Calculated properties

At the HSE06+SOC level, electrons in LiAg3O2 (Ibam) shows a (PF/τ)_max (300 K) of 4.5 ×10¹⁰ W/(m K² s), a (PF/τ)_max (600 K) of 12 ×10¹⁰ W/(m K² s) and a (PF/τ)_max (900 K) of 25 ×10¹⁰ W/(m K² s).